Compound & Case & Theory & Remark & Bader atomic charge of La [e] & sum of the Bader charges of the ligands [e] & Δz(La), outward positive [Å] & d_min(La–surface) [Å] & Residual coordination number of the La atom to the surface \\
\hline
LaF3 (0001) & top La atom (originally bonded to 9 F) carrying 2 NH2 (the surface has 2 F fewer), surface area of 1.33 nm² per cell & r²SCAN+rVV10 & a state may be metastable & 2.31 & -1.34 & 0.06 & 2.39 & 7 \\